First-principles data

[r²SCAN on HSE06 geometries] diamond cubic silicon, W at an interstitial site, charge +1, spin 1/2, about C3v symmetry, nucleus: Si with 4 Si at 2.34 to 2.47 Å and 1 W at 2.44 Å, 2.44 Å from the atom with the most spin, mean of 3 alike (remark: sensitive to the k-mesh; the isotropic part lacks core polarization): isotropic hyperfine interaction with the ²⁹Si nucleus = 2.54 MHz, axial component b of the ²⁹Si hyperfine tensor (A∥ = a + 2b) = -1.32 MHz